We ran r2SCAN on a (100)-oriented surface of SrO3 (#41) (thickness t = 11.7 Å) and found that its theoretical lowest direct bandgap is 2.848 eV.